Calculated properties

crystal	system	method	remark	result
amorphous Ga-Zn oxide (Ga:Zn = 2:1)	O atom (bonded to 2 Ga and 1 Zn; 3.45 Å from the defect) at interstitial H (charge -1; as a hydroxyl; nearest metals Ga at 2.5 Å, Zn at 2.5 Å, Zn at 2.5 Å, Zn at 2.6 Å and Ga at 2.7 Å)	HSE06 on r2SCAN geometries	such values missed their lab check; a learned potential made the glass; metals trap two of the electrons; includes a lasting rearrangement of the glass	oxygen-17 quadrupolar coupling C_Q 5.50 MHz
a-InGaO (In:Ga = 1:5)	O atom (bonded to 1 In and 2 Ga; 2.60 Å from the defect) at an O vacancy (charge +2; the missing O was bonded to 2 In and 2 Ga; nearest metals Ga at 1.7 Å, Ga at 2.2 Å, In at 2.5 Å, In at 2.9 Å and Ga at 3.1 Å)	HSE06 on r2SCAN geometries	such values missed their lab check; a learned potential made the glass; includes a lasting rearrangement of the glass	oxygen-17 quadrupolar coupling C_Q 5.98 MHz
a-InZnO (In:Zn = 2:1)	O atom (bonded to 3 In; to 3 In and 1 Zn without the defect; 2.55 Å from the defect) at an O vacancy (charge 0; the missing O was bonded to 4 In; nearest metals In at 2.0 Å, In at 2.0 Å, In at 2.5 Å, In at 2.6 Å and In at 3.3 Å)	r²SCAN	such values missed their lab check; a learned potential made the glass; it may ionize in a larger cell; includes a lasting rearrangement of the glass	oxygen-17 quadrupolar coupling C_Q 4.54 MHz; asymmetry parameter of the nuclear quadrupole interaction 0.29
a-InGaO (In:Ga = 2:1)	O atom (bonded to 2 In and 1 Ga; 1.61 Å from the defect) at an O vacancy (charge +2; the missing O was bonded to 3 In; nearest metals In at 1.8 Å, In at 2.1 Å, In at 2.5 Å, In at 3.3 Å and Ga at 3.3 Å)	LAK on r2SCAN geometries	such values missed their lab check; a learned potential made the glass; includes a lasting rearrangement of the glass	oxygen-17 quadrupolar coupling C_Q 4.34 MHz
amorphous In-Ga-Zn oxide (In:Ga:Zn = 1:4:1)	O atom (bonded to 1 In and 2 Ga; to 1 In and 3 Ga without the defect; 3.19 Å from the defect) at an O vacancy (charge 0; the missing O was bonded to 1 In, 1 Ga and 1 Zn; nearest metals Ga at 1.5 Å, In at 1.6 Å, Zn at 2.2 Å, Ga at 3.3 Å and Ga at 3.6 Å)	HSE06 on r2SCAN geometries	such values missed their lab check; a learned potential made the glass	oxygen-17 quadrupolar coupling C_Q 3.70 MHz
a-InGaO (In:Ga = 1:2)	O atom (bonded to 3 Ga; 2.38 Å from the defect) at an O vacancy holding two H (charge +2; as one H on metal and a hydroxyl; the missing O was bonded to 3 Ga; nearest metals Ga at 1.8 Å, Ga at 2.3 Å, Ga at 2.7 Å, Ga at 3.0 Å and Ga at 3.0 Å)	HSE06 on r2SCAN geometries	such values missed their lab check; a learned potential made the glass	oxygen-17 quadrupolar coupling C_Q 7.03 MHz
amorphous In-Ga-Zn oxide (In:Ga:Zn = 3:2:1)	O atom (bonded to 3 Ga at 1.88 to 1.96 Å), defect-free, quenched sample 6	r2SCAN with semicore states	such values missed their lab check; a learned potential made the glass	oxygen-17 quadrupolar coupling C_Q 6.13 MHz
a-GaZnO (Ga:Zn = 1:5)	O atom (bonded to 2 Ga and 1 Zn; to 2 Ga and 2 Zn without the defect; 2.58 Å from the defect) at an O vacancy (charge +2; the missing O was bonded to 1 Ga and 2 Zn; nearest metals Zn at 1.8 Å, Zn at 1.8 Å, Ga at 2.9 Å, Zn at 3.1 Å and Zn at 3.5 Å)	r²SCAN	such values missed their lab check; a learned potential made the glass; the sign means little, as η is near 1	oxygen-17 quadrupolar coupling C_Q -4.35 MHz; asymmetry parameter of the nuclear quadrupole interaction 0.90